Computed values

Crystal  Symmetry  System  Theory  Result
HfTi<sub>2</sub>CN<sub>2</sub>  #156  -1.2% biaxial strain in the (0001) plane  DFT-PBEsol  volume per atom 10.1 Å^3/atom
PtNi<sub>3</sub>Si<sub>4</sub>  #6  +1.2% uniaxial strain along [001]  DFT-PBEsol  average DOS within approximately ±0.2 eV of the Fermi level 0.296 states/eV per atom; E<sub>strained</sub> − E<sub>unstrained</sub> 0.956 meV atom⁻¹; uniaxial tensile stress (negative in compression) 1.859 GPa
cubic perovskite BaRuO3  Pm-3m  -  DFT-PBE  total density of states (TDOS) at E<sub>F</sub> 0.420 states/eV per atom; spin polarization near the Fermi level -6.30 %; largest on-site spin moment 1.478 μ_B
NiPdSi<sub>2</sub>  #26  -  RPBE  average DOS within approximately ±0.2 eV of the Fermi level 0.262 states/eV per atom